Calculated properties

Cu2B3N3I2 in P321 by r²SCAN => magnetic moment 0.00 Bohr magnetons per atom
ScZr2As3 in P4/nmm by r²SCAN => magnetic moment 0.00 Bohr magnetons per atom